Q: What does HSE06 give for Ca2RhCuGa (Imm2) (at 1 GPa) (remark: without LO-TO splitting)?
A: The highest zone-center phonon is 235 cm-1.

Task: estimate the PBEsol result for Mg3Ni2Pd4Sb3 (Imm2, #44).
Answer: density of states within about 0.4 eV of the Fermi level 0.385 states/eV per atom, shear modulus (Hill average) 30.13 GPa, Young's modulus (Hill average) 83.47 GPa, highest zone-centre vibration of the computed cell 270.0 cm⁻¹, energy of mixing from MgPd2Sb and MgNi2Sb in the Fm-3m structure 21.98 meV/atom and Poisson's ratio (Hill average) 0.385

Task: estimate the PBEsol result for BaWF6 (Fm-3m) (+1% uniaxial strain along [001]).
Answer: volume 23.3 Å³/atom

Task: estimate the PBEsol result for NbRh (P4/mmm).
Answer: lowest optical phonon at the zone centre (negative if imaginary) 158.1 cm⁻¹

Q: What does GFN1-xTB (tight binding) give for GaP (gallium monophosphide) (P-6m2, #187)?
A: The energy relative to the zinc blende structure is 498.9 meV/atom.

Q: What does HSE06 give for GaN (R3m) (-0.8% biaxial strain in the (0001) plane)?
A: The theoretical band gap is 3.14 eV.
In experiments on unstrained GaN (P63mc), the band gap is 3.39 eV (300 K).

Q: What does SevenNet-0 (machine-learned potential) give for Cr3Si (trichromium silicide) (Fm-3m, #225) (uniaxial strain ε = -0.8% along [001])?
A: The energy relative to the unstrained cell is 0.244 meV/atom and the uniaxial stress, positive in tension is -0.869 GPa.

Task: estimate the r2SCAN+D3(BJ) result for ZrPtSe2Te2 (P3m1) (+0.75% uniaxial strain along [11-20]).
Answer: mean transverse strain -0.220 %